- Ca3Ga2O6 (I4/mmm), N dopant on an O site (N_O) (2-fold site), x_N = 8.33%: DFT-r2SCAN net spin moment of the cell 1 μB, largest spin moment on one atom 0.644 μB
- Pt2AuZn6 (C2/m): r2SCAN+SOC (remark: doubtful: it includes the strain energy of another functional's geometry) formation energy -0.35 eV per atom
- K3Sb2 (C2/c): DFT-PBEsol lowest optical phonon at the zone centre (negative if imaginary) 41.33 cm⁻¹
- LaRhAsO (P4/nmm), (100) surface plane, t_film = 4.1 Å: DFT-r2SCAN mean distance to the nearest neighbour 2.313 Å, distance between the film's outermost nuclei 2.883 Å, shortest distance between two atoms 2.282 Å